Simulation summary

Crystal	Space group	Method	Bulk modulus [GPa]
Ti6CN5	C2/m	r²SCAN	288